Task: estimate the PET-OMAD-S (machine-learned potential) result for In2Ga3N5 (indium gallium nitride) in R3m.
Answer: C44 58.27 GPa, Voigt-Reuss-Hill Poisson ratio ν_VRH 0.300, empirically estimated Vickers hardness 10.75 GPa, longitudinal sound speed in the polycrystalline material 6.188 km s⁻¹, polycrystalline transverse sound velocity 3.310 km s⁻¹ and elastic Debye temperature θD 468.1 K

Task: estimate the DFT-r2SCAN result for the V-W-Ti-Ru compound VWTiRu in F-43m.
Answer: C44 61.55 GPa, Voigt-Reuss-Hill Poisson ratio ν_VRH 0.357, longitudinal sound speed in the polycrystalline material 5.582 km s⁻¹, polycrystalline transverse sound velocity 2.633 km s⁻¹ and elastic Debye temperature θD 361.6 K

Q: What does PET-OMat-S (machine-learned potential) give for BeCdGe2As4 in I-42m?
A: The C44 is 44.21 GPa, the Voigt-Reuss-Hill Poisson ratio ν_VRH is 0.245, the longitudinal sound speed in the polycrystalline material is 4.602 km s⁻¹, the polycrystalline transverse sound velocity is 2.675 km s⁻¹ and the elastic Debye temperature θD is 310.1 K.

Q: What does DFT-PBEsol give for LaPO3 in R3m?
A: The C44 is 18.65 GPa.

Task: estimate the PET-MAD-S 1.6 (machine-learned potential) result for BaZnAl3 in I-4m2.
Answer: C44 38.46 GPa, Voigt-Reuss-Hill Poisson ratio ν_VRH 0.230, longitudinal sound speed in the polycrystalline material 4.831 km s⁻¹, polycrystalline transverse sound velocity 2.860 km s⁻¹ and elastic Debye temperature θD 331.1 K

Q: What does PET-OMat-S (machine-learned potential) give for the Sr-Mg-Ag-Zn compound SrMgAg2Zn2 in P-3m1?
A: The C44 is 15.87 GPa, the Voigt-Reuss-Hill Poisson ratio ν_VRH is 0.308, the longitudinal sound speed in the polycrystalline material is 3.529 km s⁻¹, the polycrystalline transverse sound velocity is 1.859 km s⁻¹ and the elastic Debye temperature θD is 219.9 K.

Q: What does PET-MAD-S 1.6 (machine-learned potential) give for NaIn3P2Te2 in P-4m2 (remark: doubtful: the cell is unstable against strain in DFT)?
A: The C44 is 4.34 GPa and the Voigt-Reuss-Hill Poisson ratio ν_VRH is 0.380.

Task: estimate the SevenNet-l3i5 (machine-learned potential) result for the Mg-Sc-Zr compound Mg2Sc2Zr in I4/mmm (remark: doubtful: it relaxed to a cell whose proportions differ from the given one's by over 8%).
Answer: C44 25.99 GPa, Voigt-Reuss-Hill Poisson ratio ν_VRH 0.323, longitudinal sound speed in the polycrystalline material 4.738 km s⁻¹, polycrystalline transverse sound velocity 2.422 km s⁻¹ and elastic Debye temperature θD 278.7 K

Task: estimate the DFT-HSE06 result for NaSrAlH6 in F-43m.
Answer: C44 25.39 GPa, Voigt-Reuss-Hill Poisson ratio ν_VRH 0.212, longitudinal sound speed in the polycrystalline material 5.420 km s⁻¹, polycrystalline transverse sound velocity 3.278 km s⁻¹ and elastic Debye temperature θD 481.8 K

Q: What does PET-OMAD-S (machine-learned potential) give for Sc3RhIn3Si2 (scandium rhodium indium silicide) in P-62m?
A: The C44 is 64.27 GPa, the Voigt-Reuss-Hill Poisson ratio ν_VRH is 0.285, the longitudinal sound speed in the polycrystalline material is 5.156 km s⁻¹, the polycrystalline transverse sound velocity is 2.828 km s⁻¹ and the elastic Debye temperature θD is 352.1 K.

Task: estimate the SevenNet-0 (machine-learned potential) result for Ir3Ge in I4/mcm.
Answer: C44 53.64 GPa, frequency of the highest optical mode at Γ in the computed cell 207.2 1/cm, Voigt-Reuss-Hill Poisson ratio ν_VRH 0.415, longitudinal sound speed in the polycrystalline material 4.333 km s⁻¹, polycrystalline transverse sound velocity 1.652 km s⁻¹ and elastic Debye temperature θD 228.7 K

Task: estimate the SevenNet-0 (machine-learned potential) result for VNb3C2N2 in P3m1.
Answer: C44 72.43 GPa, Voigt-Reuss-Hill Poisson ratio ν_VRH 0.331, longitudinal sound speed in the polycrystalline material 7.654 km s⁻¹, polycrystalline transverse sound velocity 3.844 km s⁻¹ and elastic Debye temperature θD 578.0 K

Task: estimate the PET-OMAD-S (machine-learned potential) result for PbSi6C7 in R3m.
Answer: C44 107.0 GPa, Voigt-Reuss-Hill Poisson ratio ν_VRH 0.209, longitudinal sound speed in the polycrystalline material 8.829 km s⁻¹, polycrystalline transverse sound velocity 5.352 km s⁻¹ and elastic Debye temperature θD 784.0 K

Task: estimate the SevenNet-l3i5 (machine-learned potential) result for YGa4ScN6 in P3m1 (remark: doubtful: the cell is unstable against strain in DFT).
Answer: C44 31.61 GPa, Voigt-Reuss-Hill Poisson ratio ν_VRH 0.344, longitudinal sound speed in the polycrystalline material 6.602 km s⁻¹, polycrystalline transverse sound velocity 3.218 km s⁻¹ and elastic Debye temperature θD 454.6 K

Q: What does PET-OMat-S (machine-learned potential) give for CaInVF6 (calcium indium vanadium fluoride) in P312?
A: The C44 is 9.67 GPa, the Voigt-Reuss-Hill Poisson ratio ν_VRH is 0.335, the longitudinal sound speed in the polycrystalline material is 3.577 km s⁻¹, the polycrystalline transverse sound velocity is 1.781 km s⁻¹ and the elastic Debye temperature θD is 224.5 K.

Q: What does DFT-PBEsol give for NiSnO3 (nickel tin oxide) in R3c (remark: not the ground state)?
A: The C44 is 91.88 GPa, the largest atomic spin magnetic moment is 1.562 Bohr magnetons, the Voigt-Reuss-Hill Poisson ratio ν_VRH is 0.312, the longitudinal sound speed in the polycrystalline material is 6.559 km s⁻¹, the polycrystalline transverse sound velocity is 3.428 km s⁻¹ and the elastic Debye temperature θD is 514.6 K.

Q: What does PET-OMAD-S (machine-learned potential) give for delta-WN in P-6m2?
A: The C44 is 76.76 GPa, the Voigt-Reuss-Hill Poisson ratio ν_VRH is 0.354, the longitudinal sound speed in the polycrystalline material is 5.634 km s⁻¹, the polycrystalline transverse sound velocity is 2.680 km s⁻¹ and the elastic Debye temperature θD is 415.1 K.

Task: estimate the MACE-MPA-0 (machine-learned potential) result for SrAlB2O6 in R-3.
Answer: C44 26.27 GPa, Voigt-Reuss-Hill Poisson ratio ν_VRH 0.331, longitudinal sound speed in the polycrystalline material 6.592 km s⁻¹, polycrystalline transverse sound velocity 3.315 km s⁻¹ and elastic Debye temperature θD 490.8 K

Task: estimate the MACE-MPA-0 (machine-learned potential) result for HfNb2V3N6 (hafnium niobium vanadium nitride) in P312.
Answer: C44 96.59 GPa, Voigt-Reuss-Hill Poisson ratio ν_VRH 0.328, longitudinal sound speed in the polycrystalline material 7.196 km s⁻¹, polycrystalline transverse sound velocity 3.645 km s⁻¹ and elastic Debye temperature θD 559.3 K

Q: What does PET-OMat-S (machine-learned potential) give for MgIn2P2 (magnesium indium phosphide) in R-3m?
A: The C44 is 18.44 GPa, the Voigt-Reuss-Hill Poisson ratio ν_VRH is 0.293, the longitudinal sound speed in the polycrystalline material is 4.459 km s⁻¹, the polycrystalline transverse sound velocity is 2.414 km s⁻¹ and the elastic Debye temperature θD is 280.6 K.

Task: estimate the PET-OMat-S (machine-learned potential) result for ZrIrPtZn in I-4m2.
Answer: C44 83.01 GPa, Voigt-Reuss-Hill Poisson ratio ν_VRH 0.341, longitudinal sound speed in the polycrystalline material 4.424 km s⁻¹, polycrystalline transverse sound velocity 2.171 km s⁻¹ and elastic Debye temperature θD 286.9 K

Q: What does DFT-PBEsol give for the Ti-Nb-Mo-Ru compound TiNbMoRu in F-43m?
A: The C44 is 78.87 GPa, the Voigt-Reuss-Hill Poisson ratio ν_VRH is 0.313, the longitudinal sound speed in the polycrystalline material is 6.250 km s⁻¹, the polycrystalline transverse sound velocity is 3.263 km s⁻¹ and the elastic Debye temperature θD is 438.4 K.

Task: estimate the DFT-PBEsol result for MgHg5Se4Te2 in P31m.
Answer: C44 11.31 GPa, Voigt-Reuss-Hill Poisson ratio ν_VRH 0.370, longitudinal sound speed in the polycrystalline material 2.949 km s⁻¹, polycrystalline transverse sound velocity 1.339 km s⁻¹ and elastic Debye temperature θD 144.2 K

Task: estimate the DFT-PBEsol result for MgYCuZn in F-43m.
Answer: C44 43.16 GPa, Voigt-Reuss-Hill Poisson ratio ν_VRH 0.291, longitudinal sound speed in the polycrystalline material 4.663 km s⁻¹, polycrystalline transverse sound velocity 2.531 km s⁻¹ and elastic Debye temperature θD 319.0 K

Task: estimate the DFT-PBEsol result for the Au-Cu-Sn compound AuCu2Sn in P3m1.
Answer: C44 -10.47 GPa, intraband plasma frequency ωp (isotropic average) 8.305 eV, in-plane Drude plasma frequency 8.393 eV, unscreened plasma frequency along c 8.123 eV, (ρλ)_avg over directions 8.248 10⁻¹⁶ Ω m² and ρ0λ within the basal plane 7.994 10⁻¹⁶ Ω m²

Q: What does EAM (force field) give for the Pd-Fe-Au compound Pd2FeAu in P4/mmm?
A: The C44 is 70.56 GPa, the Voigt-Reuss-Hill Poisson ratio ν_VRH is 0.382, the longitudinal sound speed in the polycrystalline material is 4.180 km s⁻¹, the polycrystalline transverse sound velocity is 1.827 km s⁻¹ and the elastic Debye temperature θD is 251.9 K.

Q: What does PET-MAD-S 1.6 (machine-learned potential) give for Fr2AgScBr2Cl4 in I4/mmm?
A: The C44 is 11.75 GPa, the Voigt-Reuss-Hill Poisson ratio ν_VRH is 0.295, the longitudinal sound speed in the polycrystalline material is 2.946 km s⁻¹, the polycrystalline transverse sound velocity is 1.587 km s⁻¹ and the elastic Debye temperature θD is 168.4 K.

Task: estimate the PET-MAD-S 1.6 (machine-learned potential) result for Y3Sc2AlN6 in P4/mmm.
Answer: C44 139.9 GPa, Voigt-Reuss-Hill Poisson ratio ν_VRH 0.174, longitudinal sound speed in the polycrystalline material 8.235 km s⁻¹, polycrystalline transverse sound velocity 5.174 km s⁻¹ and elastic Debye temperature θD 725.1 K

Q: What does SevenNet-l3i5+D3(BJ) (machine-learned potential) give for BiCuO2 in P63/mmc?
A: The C44 is 7.44 GPa, the frequency of the highest optical mode at Γ in the computed cell is 668.9 1/cm and the Voigt-Reuss-Hill Poisson ratio ν_VRH is 0.418.

Q: What does PET-OMat-S (machine-learned potential) give for the Ti-Pd-Zn compound TiPd5Zn in P4/mmm?
A: The C44 is 72.38 GPa, the Voigt-Reuss-Hill Poisson ratio ν_VRH is 0.332, the longitudinal sound speed in the polycrystalline material is 4.601 km s⁻¹, the polycrystalline transverse sound velocity is 2.305 km s⁻¹ and the elastic Debye temperature θD is 305.9 K.

Q: What does MACE-MPA-0 (machine-learned potential) give for TlCdSbCl6 in P312?
A: The C44 is 4.88 GPa, the Voigt-Reuss-Hill Poisson ratio ν_VRH is 0.339, the longitudinal sound speed in the polycrystalline material is 2.472 km s⁻¹, the polycrystalline transverse sound velocity is 1.221 km s⁻¹ and the elastic Debye temperature θD is 126.1 K.

Task: estimate the MACE-MPA-0 (machine-learned potential) result for TiSi2Se6 in P-31m.
Answer: C44 30.40 GPa, Voigt-Reuss-Hill Poisson ratio ν_VRH 0.329, longitudinal sound speed in the polycrystalline material 4.679 km s⁻¹, polycrystalline transverse sound velocity 2.365 km s⁻¹ and elastic Debye temperature θD 285.8 K